Computed values

compound & case & method & nearest-neighbour H_ads–Si_surf distance [Å] \\
\hline
atomic H on Mo3Si(110), Si termination, precovered by 14.8 H per nm² & supercell area of 1.35 nm² & rev-vdW-DF2 & 1.50 \\